Q: What does LDA give for the (100) face of silver copper tin telluride (Ag2CuSnTe4) in I-42m, #121 (9.2 Å film) (remark: doubtful: it includes the strain energy of another functional's geometry)?
A: The surface energy is 0.61 J/m².

Q: What does MACE-MPA-0 (machine-learned potential) give for silicon-site germanium (GeSi) in ZnCu2SiS4 in Pmn2_1, #31 (1 in 4)?
A: The substitution energy is 0.89 eV.